Within EAM (force field), Ag4Al5 (space group P-1) is found to have a bulk modulus K of 105 GPa.
Within MACE-MPA-0 (machine-learned potential), CdGeTeO6 (space group P-31c, No. 163) is found to have a bulk modulus K of 115 GPa.
Within SevenNet-0 (machine-learned potential), BaLa2PdO5 (space group P4/mbm) is found to have a bulk modulus K of 109 GPa.
SrCaLa2CoTe2O12 (space group R3, No. 146) was studied in MACE-MPA-0 (machine-learned potential), where its bulk modulus K equals 109 GPa.
BaRuO3 (space group P21/m, No. 11) (lattice parameters set to SrRuO3 values) was studied in HSEsol, where its bulk modulus K equals 217 GPa.
Within PBEsol, iodide of Millon's base (Hg2NI) is found to have a bulk modulus K of 57 GPa.
Ti5TaPt6 (space group Cmmm, No. 65) was studied in EAM (force field), where its bulk modulus K equals 147 GPa.
Within PBEsol, VMnCo6 (space group P-6m2) is found to have a bulk modulus K of 290 GPa.